{"formula": "rutile SnO2", "sg": "P42/mnm", "case": "Al on Sn's site, neutral, 1 unpaired electron, 1e20 defects/cm³, averaged over directions", "xc": "PBEsol (partly with r2SCAN force constants) + T-matrix and Boltzmann transport", "remark": "the same calculation in r2SCAN missed its lab check; leaves out scattering by the defect's spin or reorientation; sensitive to a small gap between the defect's levels", "LTC at 300 K with the defect modelled solely by its mass difference ΔM [W/(m K)]": 33.4, "phonon thermal conductivity at 300 K with defect-induced force-constant changes but no mass difference [W/(m K)]": 27.5}